Calculated properties

crystal & case & method & result & expt. \\
\hline
zinc blende GaP & (110) facet, 11.7 Å film & GGA-PBE & theoretical E$_{g}$ 1.18 eV & bulk GaP (zincblende, F-43m): band gap = 2.25 eV (300 K) \\
c-Si & neutral Si vacancy (Vac$_\text{Si}$), 54-atom cell & WC & theoretical E$_{gap}$ (HOMO-LUMO) 0.000 eV & - \\